Crystal	Symmetry	Theory	Result
LuAsO3	R3m	r²SCAN	shear modulus (Hill average) 25.62 GPa; Young's modulus (Hill average) 69.68 GPa; Poisson's ratio (Hill average) 0.360; longitudinal speed of sound in a polycrystal 4.412 km/s; transverse speed of sound in a polycrystal 2.065 km/s; elastic Debye temperature 272.1 K
MoRuCoSi3	Pmm2	PET-OMat-S (machine-learned potential)	shear modulus (Hill average) 66.02 GPa; Young's modulus (Hill average) 176.1 GPa; Poisson's ratio (Hill average) 0.334; longitudinal speed of sound in a polycrystal 6.437 km/s; transverse speed of sound in a polycrystal 3.217 km/s; elastic Debye temperature 438.0 K
ZnCd3STe3	P3m1	PET-OMat-S (machine-learned potential)	shear modulus (Hill average) 5.91 GPa; Young's modulus (Hill average) 16.86 GPa; elastic constant C11 42.25 GPa; elastic constant C12 40.34 GPa; elastic constant C13 26.26 GPa; elastic constant C33 73.04 GPa
BeHg6Te7	R3	r²SCAN	shear modulus (Hill average) 15.49 GPa; Young's modulus (Hill average) 41.33 GPa; elastic constant C11 66.27 GPa; elastic constant C12 31.10 GPa; elastic constant C13 27.05 GPa; elastic constant C33 71.41 GPa